DFT results

DFT (r2SCAN) gives B2 PdBe an enthalpy of formation of -0.58 eV/atom.
DFT (r2SCAN) predicts that V5Ru6Zn (Immm) has an enthalpy of formation of -0.34 eV/atom.
r²SCAN+rVV10 predicts that SrLaO2I (Cmcm) has an enthalpy of formation of -3.11 eV/atom.
DFT (r2SCAN) gives DyCr₄Al₈ intermetallic (I4/mmm) an enthalpy of formation of -0.31 eV/atom.
DFT (r2SCAN) predicts that Li₂PaZrS₄ (lithium protactinium zirconium sulfide) (P2/m) has an enthalpy of formation of -1.72 eV/atom.
r²SCAN+U gives CeUBr₂Cl₄ (Pm) an enthalpy of formation of -2.36 eV/atom.
r²SCAN+rVV10 predicts that Na₃LiPa₂Se₆ (sodium lithium protactinium selenide) (C2/m) has an enthalpy of formation of -1.57 eV/atom.
DFT (r2SCAN) predicts that V5Si2As (I4/mcm) has an enthalpy of formation of -0.57 eV/atom.
DFT (r2SCAN) predicts that Mg₂Au₄ZnSn intermetallic (R3̄m) has an enthalpy of formation of -0.35 eV/atom.
DFT (r2SCAN) gives Tb-AV-22 (K₃TbSi₃O₈(OH)₂) an enthalpy of formation of -2.69 eV/atom.
DFT (r2SCAN) gives LaAu2Ga3 (P6/mmm) an enthalpy of formation of -0.57 eV/atom.
r²SCAN+U predicts that Ba₂Sr₂Fe₄O₁₁ (barium strontium iron oxide) (Cmmm) has an enthalpy of formation of -2.30 eV/atom.
r²SCAN+rVV10 predicts that SiC₆N₄H₈F₆ (Cmmm) has an enthalpy of formation of -1.01 eV/atom.
DFT (r2SCAN) gives Ir₂MoSi (iridium molybdenum silicide) (P4/mmm) an enthalpy of formation of -0.46 eV/atom.
DFT (r2SCAN) gives Eu₃(SeO₃)₂Cl₂ (C2) an enthalpy of formation of -2.20 eV/atom.
DFT (r2SCAN) gives BaFeCoAs₂ (barium iron cobalt arsenide) (I4̄m2) an enthalpy of formation of -0.64 eV/atom.